compound & symmetry & theory & remark & result \\
\hline
intermetallic BaIn & Pm$\bar{3}$m & PET-OMat-S (machine-learned potential) & without LO-TO splitting & highest phonon wavenumber at q = 0 (without LO–TO splitting) 83 cm⁻¹ \\
Pb5C3Ge2 & P3m1 & SevenNet-l3i5 (machine-learned potential) & without LO-TO splitting & highest phonon wavenumber at q = 0 (without LO–TO splitting) 516 cm⁻¹ \\
Pt4S4SeTe3 & R3m & PET-MAD-S 1.6 (machine-learned potential) & - & heat of formation -0.45 eV/atom \\
Mg$_{6}$Se$_{5}$Te & P3m1 & DFT-r2SCAN & - & elastic stiffness constant C$_{13}$ 32.55 GPa; elastic stiffness constant C$_{33}$ 73.11 GPa; elastic stiffness constant C$_{44}$ 14.77 GPa; Poisson's ratio (Hill) 0.343; longitudinal wave speed c$_{L}$ in a polycrystal 4.519 km s⁻¹; shear sound speed (polycrystalline) 2.210 km s⁻¹ \\